First-principles data

At the HSE06 level, a defect pair of a Zn dopant on a Ga site and a Li dopant on a Ga site in β-gallium(III) oxide (charge 0, spin 1/2, on the Ga site with 4 O at a mean 1.84 Å and the Ga site with 4 O at a mean 1.84 Å, about C1 symmetry, nucleus: Ga with 4 O at 1.83 to 1.86 Å, 3.2 Å from the atom with the most spin) (remark: the isotropic part lacks core polarization) shows a principal ⁶⁹Ga hyperfine value (smallest in size) of -39.8 MHz, a principal ⁶⁹Ga hyperfine value (middle in size) of -41.2 MHz and a principal ⁶⁹Ga hyperfine value (largest in size) of -42.4 MHz.
According to HSE06, a defect pair of a N dopant on an O site and a Ga dopant on an Al site in θ-aluminum oxide (space group C2/m) (charge 0, spin 1/2, on the Al site with 4 O at a mean 1.77 Å and the O site with 3 Al at a mean 1.79 Å, about C1 symmetry, nucleus: Ga with 3 O at 1.82 to 1.86 Å and 1 N at 1.85 Å, part of the defect, 1.85 Å from the atom with the most spin) (remark: the isotropic part lacks core polarization) has a principal ⁶⁹Ga hyperfine value (smallest in size) of -123 MHz, a principal ⁶⁹Ga hyperfine value (middle in size) of -132 MHz and a principal ⁶⁹Ga hyperfine value (largest in size) of -135 MHz.
According to HSE06, a defect pair of an As dopant on a N site and an As dopant on a N site in wurtzite gallium(III) nitride (space group P6₃mc) (charge +1, spin 1/2, about Cs symmetry, nucleus: Ga with 4 N at 1.95 to 1.96 Å, 3.31 Å from the atom with the most spin, mean of 2 alike) (remark: the isotropic part lacks core polarization) has a principal ⁶⁹Ga hyperfine value (smallest in size) of -5.49 MHz, a principal ⁶⁹Ga hyperfine value (middle in size) of -7.63 MHz and a principal ⁶⁹Ga hyperfine value (largest in size) of -8.21 MHz.
According to HSE06, O on As's site next to Se on As's site in zinc-blende GaAs (space group F-43m) (charge +1, spin 1/2, about Cs symmetry, nucleus: Ga with 2 As at 2.46 Å and 1 Se at 2.58 Å, with the most spin) (remark: this charge is never the stable one; the isotropic part lacks core polarization) has a principal ⁶⁹Ga hyperfine value (smallest in size) of 2392 MHz, a principal ⁶⁹Ga hyperfine value (middle in size) of 2395 MHz and a principal ⁶⁹Ga hyperfine value (largest in size) of 2619 MHz.